{"formula": "HfO2", "sg": "Pca21", "case": "Si on Hf's site next to Si on Hf's site, charge +1, spin 1/2, about C1 symmetry", "xc": "PBEsol on HSE06 geometries", "remark": "a lower, rearranged state exists; the electron may be partly the host's own", "sum of Hf atomic spin populations [electrons]": -0.01, "sum of O atomic spin populations [electrons]": 1.02, "sum of Si atomic spin populations [electrons]": -0.01}